Calculated properties

Formula  System  Method  Remark  Result
glassy InGaZnO4  reaction Ga-O + H2 → Ga-H + H-O of one molecule with one Ga-O bond, mean over 3 typical bonds  r2SCAN on r2SCAN+rVV10 geometries  the same calculation in r2SCAN+rVV10 missed its lab check on reaction energies; a learned potential made the glass; the search is unsure in glasses with a metal; reducing the cations instead may be far more favourable; at some sites the attacked bond doesn't fully break  energy change on reaction, starting from the free gas and the gas-free glass (negative when favoured) 1.05 eV
the reaction Ru(Me-amd)2* + O* → Ru(CH3NC(CH3)NCH2)(Me-amd)* + OH* on Ru(0001)  Me-amd: N,N'-dimethylacetamidinate  r2SCAN+rVV10//rev-vdW-DF2  this method puts whole depositions too far uphill  ΔrE for separately adsorbed species 0.34 eV
reaction Ti(N(CH3)2)Cl2* → Ti(N(CH3)2)Cl* + Cl* on Al-terminated Al3Ti(110)  -  optB88-vdW//rev-vdW-DF2  this method puts whole depositions too far uphill; the program warned about an electronic state  ΔrE for separately adsorbed species 0.39 eV
amorphous hydrogenated silicon with 10 at.% hydrogen content (simulated as H12Si108)  reaction Si-Si + H2O → Si-OH + H-Si of one molecule with one Si-Si bond, at one 2.35 Å bond picked as typical, with the attacked Si bonded to 4 Si, and the leaving Si to 4 Si at angles of 98°, 100° and 102° to the bond  r2SCAN+rVV10  this method missed its lab check on reaction energies; a learned potential made the glass; some cells of the glass have a lower form  energy change on reaction, starting from the free gas and the gas-free glass (negative when favoured) 0.60 eV
loss of the last ligand from Al(N(CH3)3)* to form Al* and N(CH3)3* on Ir(111)  -  r2SCAN+rVV10//rev-vdW-DF2  this method puts whole depositions too far uphill  ΔrE for separately adsorbed species 0.46 eV
amorphous Si3N4 with 4.3 NH2 and 4.3 NH per 100 Å² of surface  reaction N-H* + SiMe2(nOct)(NMe2) → N-SiMe2(nOct)* + HNMe2 (SiMe2(nOct)(NMe2) = (dimethylamino)dimethyl(octyl)silane), 2.33 nm² cell  r2SCAN+rVV10  not checked against measurements; its edge-sharing tetrahedra may be unusually reactive; one patch of a glass that a learned potential made; the slab has a lower form  reaction energy from the separated reactants to the adsorbed products -1.38 eV; energy of the separated products relative to the separated reactants -0.83 eV; energy of desorption of the volatile product 0.55 eV
bare W(110)  reaction MoCl5 → MoCl4* + Cl* at a full inhibitor layer of butyl(dimethylamino)dimethylsilane (bound by SiMe2(nBu)(NMe2) → SiC8H20N* + ½ H2; 2.0 per nm²), less one molecule per cell,, 1.48 nm² cell  r2SCAN+rVV10  not checked against measurements; other bonds change too  reaction energy from the separated reactants to the adsorbed products -6.99 eV
the reaction Al(Me-amd)Cl2* → AlCl2* + Me-amd* on Al-terminated RuAl(100)  Me-amd: N,N'-dimethylacetamidinate  RPBE//rev-vdW-DF2  this method puts whole depositions too far uphill  ΔrE for separately adsorbed species 0.13 eV
CH2CHCCH* dissociation to CH2CHCC* + H* on the IrAl(110) surface exposing both Al and Ir  -  r2SCAN+rVV10//rev-vdW-DF2  not checked against measurements  ΔrE for separately adsorbed species 0.53 eV
amorphous HfO2 surface with an OH density of 6.7 nm⁻²  reaction O-H* + Hf(OtBu)4 → O-Hf(OtBu)3* + tBuOH (Hf(OtBu)4 = tetrakis(tert-butoxo)hafnium) at a full inhibitor layer of (dimethylamino)trimethylsilane (bound by SiMe3(NMe2) + H* → SiC3H9* + C2H7N; 2.5 per nm²), 1.19 nm² cell  optB88-vdW//r2SCAN+rVV10  not checked against measurements; a surface atom is drawn up, over an unknown barrier; one patch of a glass that a learned potential made  reaction energy from the separated reactants to the adsorbed products -0.36 eV; energy of the separated products relative to the separated reactants 0.28 eV
Rh(cyclo-CH2CH2CHCHCH2CHCHCH)* → Rh* + cyclo-CH2CH2CHCHCH2CHCHCH* on Rh(211)  -  rev-vdW-DF2  this method puts whole depositions too far uphill  ΔrE for separately adsorbed species 0.02 eV
otherwise H-covered Si0.75Ge0.25(001)-2×1, strained to the lattice of Si (−1.0%)  reaction Ge2H6(g) → GeH3* + GeH3* (dissociative adsorption) at the two atoms of one dimer (bare Ge and bare Ge), 2.36 nm² cell  HSE06-D3(BJ)//r2SCAN+rVV10 with a ωB97M-V cluster correction  not checked against measurements; one random arrangement of the alloy; other bonds change too; the product isn't quite the equation's  reaction energy ΔE, separated reactants → product -0.83 eV